{"compound": "a-InZnO (In:Zn = 1:2)", "system": "Zn atom (bonded to 3 O; to 4 O without the defect; 1.63 Å from the defect) at an O vacancy (charge 0; the missing O was bonded to 2 In and 1 Zn; nearest metals Zn at 1.6 Å, In at 1.7 Å, In at 1.8 Å, In at 3.3 Å and Zn at 3.6 Å)", "method": "LAK on r2SCAN geometries", "remark": "such values missed their lab check; a learned potential made the glass", "zinc-67 quadrupolar coupling C_Q [MHz]": -9.9}
{"compound": "Al(CH3)2Cl on the θ-CuAl2(101) surface terminated by Al and Cu", "method": "detailed balance with unit sticking on r2SCAN+rVV10//rev-vdW-DF2", "remark": "the same calculation in rev-vdW-DF2 missed its lab check on binding energies", "log10 of the desorption rate constant in s⁻¹ at 200 °C": 1.8, "log10 of the desorption rate constant in s⁻¹ at 300 °C": 4.4, "log10 of the desorption rate constant in s⁻¹ at 400 °C": 6.2}
{"compound": "Mn at the Σ7 (321)[-111] symmetric tilt grain boundary in fcc Cu", "system": "substituting for Cu, 1.05 solute atoms per nm²", "method": "PBEsol + Landauer transport", "remark": "the same calculation in r2SCAN missed its lab check on pure metals' clean boundaries; the functionals differ widely on the added resistance; what a magnetic solute adds depends strongly on the functional; may not be converged", "spin-up areal resistance [fΩ m²]": 0.313, "specific resistance for spin-down electrons [fΩ m²]": 0.398}
{"compound": "a-InZnO (In:Zn = 1:3)", "system": "In atom (bonded to 5 O; 3.36 Å from the defect) at an O vacancy (charge +2; the missing O was bonded to 2 In and 2 Zn; nearest metals Zn at 2.3 Å, Zn at 2.4 Å, In at 2.5 Å, In at 2.6 Å and Zn at 2.9 Å)", "method": "DFT (r2SCAN)", "remark": "such values missed their lab check, which had only other elements; a learned potential made the glass", "¹¹⁵In quadrupolar coupling constant C_Q [MHz]": 178, "EFG tensor asymmetry": 0.67}
{"compound": "(-111)-oriented β-ZrF4 surface", "system": "ligand transfer F* + HCOOH → HCOO* + HF, which hands HCOO to a top Zr atom (originally bonded to 6 F), 1.80 nm^2 surface supercell", "method": "ωB97M-V//r2SCAN+rVV10", "remark": "r2SCAN+rVV10 missed its lab check on barriers; the barrier may be largely the molecule's release from another site; the product has a lower form; the saddle may be that of another motion", "effective activation energy E_a,eff (largest uphill climb from any state to a later one, desorption included) [eV]": 1.87}
{"compound": "amorphous SiO2 with 4.1 OH per nm²", "system": "band of the Si-O stretch of OH bonded to Si (mixed with the motion of the slab's own bonds; one mode per cell) at the reacting site after the step O-H* + (O)2Hf(C5H5)(NMe2)* → (O)3Hf(C5H5)* + HNMe2 (earlier: HfCp(NMe2)3 binds at O-H and loses NMe2 as HNMe2, then the grafted group loses NMe2 as HNMe2 to another O-H), 1.5 nm² cell", "method": "rev-vdW-DF2", "remark": "not checked against measurements; one small patch, and a learned potential made the glass; the product may have lower forms", "integrated IR absorption intensity per cell, polarised along the surface normal [km/mol]": 0.7}
{"compound": "amorphous oxide with a metal composition of In:Ga:Zn = 2:1:3", "system": "O atom (neighbours Ga at 1.84 Å (which has 4 O), In at 2.13 Å (5 O), In at 2.15 Å (5 O); 2.36 Å from the defect) at an O vacancy (charge 0; the missing O was bonded to 1 In, 1 Ga and 2 Zn; nearest metals Zn at 1.6 Å, Zn at 1.6 Å, In at 2.0 Å, Ga at 2.3 Å and Zn at 3.3 Å)", "method": "HSE06 on r2SCAN geometries", "remark": "such values missed their lab check; a learned potential made the glass; the sign means little, as η is near 1", "¹⁷O quadrupolar coupling constant C_Q [MHz]": 2.50, "EFG tensor asymmetry": 0.77}
{"compound": "reaction RhCl3* + H* → RhCl2* + HCl* on Si-terminated MnP-type RhSi(011) (axes b < a < c) precovered with 15.2 H per nm²", "system": "cell cross-section 1.58 nm^2", "method": "rev-vdW-DF2", "remark": "the barrier may be too low, as DFT didn't follow the whole path; a lower path may have been missed", "Rh-Cl bond length in the transition state (breaking bond) [Å]": 3.16, "transition-state Cl–H distance for the bond being formed [Å]": 1.53, "imaginary frequency of the transition state (magnitude, rigid slab) [cm⁻¹]": 495, "net charge on the adsorbate at the saddle point (Bader partitioning) [e]": -1.11, "ΔZPE‡ (forward) [eV]": -0.11}
{"compound": "free-standing (111) slab of monoclinic (P21/c) HfO2 with 6 cation layers", "system": "Hf-site Y doping in the outermost metal layer, 2 Y and 1 vacant O site per 49 Å² of film, uncapped", "method": "r2SCAN+rVV10", "remark": "not checked against measurements", "energy of solution of cubic bixbyite Y2O3 with formation of monoclinic HfO2 [eV per Y]": -0.326, "E_vac offset change vs. undoped film (dopant-side face − far face) [eV]": -0.31}
{"compound": "zinc-blende cadmium(II) telluride", "system": "As-Cl pair (As_Te–Cl_Te), charge 0, Cs symmetry, atom: the defect's Cl, with 3 Cd as neighbours", "method": "DFT (r2SCAN)", "remark": "the structure may be metastable in r2SCAN", "single-atom spring constant k_max along the stiffest direction with all other atoms clamped [eV/Å²]": 2.12, "middle eigenvalue of the on-site force-constant matrix with all other atoms held fixed [eV/Å²]": 1.94, "on-site force constant along the softest direction (all other atoms fixed) [eV/Å²]": 1.01}
{"compound": "rhombohedral barium titanium oxide", "system": "interstitial P (P_i)", "method": "hybrid DFT (HSE06)", "remark": "a lower state may be missing; the host's gap is unsure; this method missed its lab check", "(3+/2+) level relative to the valence band maximum [eV]": 3.60, "(3+/2+) level's depth below the conduction band minimum [eV]": 0.56, "(2+/−) level relative to the valence band maximum [eV]": 3.74, "(2+/−) level's depth below the conduction band minimum [eV]": 0.42}
{"compound": "amorphous oxide with a metal composition of In:Ga:Zn = 3:2:1", "system": "O atom (bonded to 2 In, 1 Ga and 1 Zn; 3.19 Å from the defect) at an O vacancy (charge 0; the missing O was bonded to 1 In, 2 Ga and 1 Zn; nearest metals Ga at 1.8 Å, In at 1.8 Å, Zn at 2.5 Å, Ga at 2.5 Å and Ga at 3.5 Å)", "method": "DFT (r2SCAN)", "remark": "not checked against measurements; a learned potential made the glass; with the core hole its sign may differ", "initial-state O 1s core-level binding energy shift relative to the O average in the defect-free film [eV]": -0.02, "initial-state O 1s core-level binding energy shift relative to the same atom in the defect-free structure [eV]": 0.06}
{"compound": "a-InGaO (In:Ga = 1:1)", "system": "O atom (neighbours In at 2.08 Å (which has 5 O), In at 2.10 Å (6 O), In at 2.13 Å (5 O); 2.38 Å from the defect) at an O vacancy (charge +2; the missing O was bonded to 3 In and 1 Ga; nearest metals In at 2.1 Å, Ga at 2.2 Å, In at 2.3 Å, In at 2.6 Å and Ga at 3.4 Å), broadening width 1 eV, energies corrected to reproduce the experimental peak in ZnO", "method": "r2SCAN with half a core hole", "remark": "such values missed their lab check; a learned potential made the glass", "oxygen K-edge photoabsorption onset (defined by σ reaching 0.25 Mb) [eV]": 531.03, "O K-edge XAS centroid (528–548 eV) [eV]": 538.82, "oxygen K-edge absorption peak energy (1st of 3 peaks) [eV]": 532.8, "energy of the 2nd of 3 peaks in the O K-edge XANES [eV]": 538.8, "position of the 3rd of 3 oxygen K-edge X-ray absorption peaks [eV]": 546.1}
{"compound": "cubic indium monophosphide", "space_group": "F-43m", "system": "Si replacing P (Si_P), charge 0, spin 1/2, about Cs symmetry, nucleus: P with 4 In at 2.56 to 2.57 Å, 4.2 Å from the atom with the most spin, mean of 2 alike", "method": "PBEsol on HSE06 geometries", "remark": "sensitive to the k-mesh; the isotropic part lacks core polarization; in a test radical the isotropic part was over 25% off the all-electron value", "³¹P Fermi contact hyperfine constant [MHz]": 15.1, "³¹P anisotropic hyperfine coupling constant b (A∥ = a + 2b) [MHz]": 16.2}
{"compound": "GaP (gallium monophosphide)", "space_group": "F-43m", "system": "under (111)[11-2] shear, all other stress components relaxed", "method": "DFT (r2SCAN)", "lowest vibrational frequency of a small supercell strained 31.5% in shear (rigid translations removed, imaginary shown as negative) [THz]": 2.28}
{"compound": "a-InZnO (In:Zn = 2:1)", "system": "O atom (bonded to 4 In at 2.04 to 2.35 Å), defect-free quenched configuration #8", "method": "LAK on r2SCAN geometries", "remark": "such values missed their lab check; a learned potential made the glass", "¹⁷O quadrupolar coupling constant C_Q [MHz]": -1.70}